crystal  case  theory  remark  result
conversion of adsorbed CH₃CH₂C(O)CHCHCHC and adsorbed oxygen into adsorbed CH₃CH₂C(O)CHCCHC and adsorbed OH on Ru(0001)  -  optB88-vdW//rev-vdW-DF2  not checked against measurements  reaction energy (each species adsorbed separately) 0.47 eV
decomposition of surface-bound SiOH to surface-bound OH and silicon adatom on Mo(111)  -  rev-vdW-DF2  not checked against measurements  reaction energy (each species adsorbed separately) -0.46 eV
the reaction CH2NH* → CH2N* + H* on Rh(111)  -  rev-vdW-DF2  not checked against measurements  reaction energy (each species adsorbed separately) -0.19 eV
amorphous SiO₂ with a surface OH concentration of 4.1 per nm²  reaction O-H* + O-Ru(EtCp)* → (O)2Ru* + EtCpH (later ligand exchange; following O-H* + Ru(EtCp)(dmpd) → O-Ru(EtCp)* + Hdmpd; the grafted Ru is bonded to one O and one OH of the surface; dmpd = 2,4-dimethylpentadienyl), 1.45 nm² surface cell  rev-vdW-DF2//r²SCAN+rVV10  not checked against measurements; one patch of a glass that a learned potential made  reaction energy (to the separated products, at the best site found) 4.40 eV